DFT results

According to ωB97M-V//ωB97X-D3(BJ), the gas-phase dissociation TiMeCl3⁻ → TiMeCl2⁻ + Cl (remark: not checked against measurements; unsure, as CCSD(T) disagrees) has a fragmentation energy at 0 K of 4.88 eV. According to ωB97M-V//ωB97X-D3(BJ), the reaction CdI⁺(g) → Cd⁺(g) + I(g) (remark: not checked against measurements) has a fragmentation energy at 0 K of 1.75 eV. At the ωB97M-V//ωB97X-D3(BJ) level, the gas-phase dissociation i-C3F7OCH3⁺ → CH3OC(CF3)2⁺ + F (parent molecule: heptafluoroisopropyl methyl ether) (remark: not checked against measurements) shows a fragmentation energy at 0 K of 1.97 eV. At the ωB97M-V//ωB97X-D3(BJ) level, the gas-phase reaction MoF$_2$Cl$_4$⁻ → MoF$_2$Cl$_3$ + Cl⁻ (remark: not checked against measurements; far from the other functionals) shows a fragmentation energy at 0 K of 2.80 eV. According to ωB97M-V//ωB97X-D3(BJ), F atom loss from gas-phase ZrF$_4$(CO)⁻ to give ZrF$_3$(CO)⁻ (remark: not checked against measurements) has a fragmentation energy at 0 K of 5.99 eV. At the ωB97M-V//ωB97X-D3(BJ) level, the gas-phase dissociation Nb(NtBu)H3⁺ (rearranged) → NbH3⁺ + NtBu (remark: not checked against measurements; unsure, as CCSD(T) disagrees) shows a fragmentation energy at 0 K of 6.32 eV. According to ωB97M-V//ωB97X-D3(BJ), the gas-phase dissociation AlH2Ph⁻ → AlH2 + Ph⁻ (remark: not checked against measurements) has a fragmentation energy at 0 K of 3.26 eV. According to ωB97M-V//ωB97X-D3(BJ), the dissociation of gaseous HfCl$_3$I⁺ into HfCl$_2$I and Cl⁺ (remark: not checked against measurements) has a fragmentation energy at 0 K of 8.35 eV.